Computed values

Task: estimate the GGA-PBEsol result for the (10-10) hcp hafnium metal surface (space group P63/mmc, #194) (film thickness 13.7 Å).
Answer: work function Φ 3.98 eV
In the lab, Hf (P63/mmc) shows a work function of 3.6 eV (thermionic).